Computed values

| Crystal | Symmetry | System | Method | Remark | Result | observed |
|---|---|---|---|---|---|---|
| Cu2HgZrS2Te2 | C2, #5 | - | revPBE0 | - | calculated E_g^dir 1.803 eV | - |
| Li2Ti3NbO8 | P4332 | - | PET-OMat-S (machine-learned potential) | - | longitudinal sound speed in the polycrystalline material 6.471 km s⁻¹; aggregate shear-wave velocity V_S 3.187 km s⁻¹; θ_D^el 477.6 K | - |
| Cu2MnHfS4 (copper manganese hafnium sulfide) | I-42m, #121 | +2% biaxial strain in the (010) plane | LDA+U | - | magnetic moment 0.00 μB/atom | - |
| ZrSeTe | P3m1 | +2.4% biaxial strain in the (0001) plane | r2SCAN+rVV10 | - | a 3.972 Å; unit cell dimension c 19.29 Å; calculated density 5.629 g/cc; average nearest-neighbour interatomic distance 2.805 Å; smallest first-neighbour distance of tellurium 2.903 Å; longest Te bond length in the first coordination shell 2.930 Å | - |
| LaTlInSbSe4 | P2/m | - | GGA-PBEsol | - | mean atomic volume 29.0 Å3/atom | - |
| VWTa2C4 | R-3m | - | MACE-MPA-0 (machine-learned potential) | - | mean atomic volume 10.5 Å3/atom | - |
| CO2 (carbon dioxide) | P42/mnm, #136 | at 4 GPa | r2SCAN-L | - | calculated bandgap energy 6.91 eV | - |
| intermetallic NiFe | R-3m, #166 | - | HISS | - | DOS within ~0.2 eV of E_F 0.359 states/eV per atom; spin polarization around the Fermi energy -44.99 %; highest spin moment of any atom 3.317 μ_B | Fe0.5Ni0.5 (alloy, Fm-3m): ordered moment = 2.54 μB (single crystal, for Fe, 300 K, disordered, neutron scattering) |
| LiAlO2 | I-42d | I-4 order | rigid-ion Morse (force field) | - | energy relative to the I-42d ordering 0.000 meV per atom | - |
| Sn2SSe | - | 2D slab, +0.75% biaxial strain in its plane | PET-MAD-S 1.6 (machine-learned potential) | doubtful: it relaxed to a cell whose proportions differ from the given one's by over 8% | strain energy 0.637 meV per atom; average in-plane stress (tensile positive) 0.287 N/m | - |
| Mg3ZnO4 (magnesium zinc oxide) | Cmmm, #65 | on the lattice of Mg3MnO4 | r²SCAN | - | calculated bandgap energy 3.98 eV | - |
| intermetallic Mn5Ga6 | Immm, #71 | - | TASK | - | magnetic moment 1.48 μB/atom | - |